DFT results

When substitutional As on the Ge site at the I3 (T2) (0001) stacking fault in Ge (space group P63/mmc, #194) (q = +1, with respect to the same defect in the bulk) is calculated with HSE06 on r²SCAN geometries (VASP) (remark: not checked against measurements), the segregation energy in a hexagonally stacked layer 1.2 Å from the fault centre is -0.004 eV and the site energy at 2.1 Å from the fault center (cubic stacking) is 0.012 eV.

We ran HSE06 on r²SCAN geometries (VASP) on Zr on Si's site at the I3 (T2) stacking fault on (0001) in Si (space group P63/mmc) (charge 0, relative to its site in the bulk) (remark: not checked against measurements) and found that its segregation energy in a hexagonally stacked layer 1.2 Å from the fault centre is 0.514 eV and its site energy at 2.0 Å from the fault center (cubic stacking) is -0.013 eV.

We ran PBEsol on rescaled r²SCAN geometries (VASP) on indium occupying the silicon site at a fault with the (4,1) stacking sequence on the (0001) plane of SiC (space group P63mc, #186) (4H, Zhdanov symbol read toward the Si-face, q = -1, referenced to its hexagonal site in bulk on the low-energy side of the polar stacking fault) (remark: not checked against measurements; uncertain by about 0.005 eV from the potential step across the fault) and found that its site energy ΔE in a cubic stacking environment, 0.3 Å from the centre of the planar defect towards the cation-terminated face is 0.025 eV, its relative defect energy ΔE at a cubic (k) site 2.2 Å from the fault mid-plane towards the anion-polar face is 0.095 eV and its relative energy of the site with local hexagonal stacking 2.8 Å from the fault midplane on the cation-face side is -0.067 eV.

When substitutional Tl on the Ga sublattice at an anti-phase boundary on (110) in GaAs (space group F-43m, #216) (after in-plane sliding from the ideal configuration, defect charge 0, with respect to the same defect in the bulk) is calculated with HSE06 on r²SCAN geometries (VASP) (remark: not checked against measurements; the reference site may not be converged), the site energy ΔE with a coordination shell of 1 Ga and 3 As, 0.9 Å from the central plane of the planar defect is -0.177 eV and the E_seg (3.0 Å from the fault midplane, coordinated by 4 As) is -0.076 eV.

We ran HSE06 on r²SCAN geometries (VASP) on He interstitial at the (111) ISF in GaP (space group F-43m, #216) (0 charge state, referenced to its preferred site in the bulk) (remark: not checked against measurements) and found that its relative energy of the site coordinated by 3 Ga and 3 P atoms, 1.7 Å from the fault centre towards the anion-terminated face is -0.219 eV.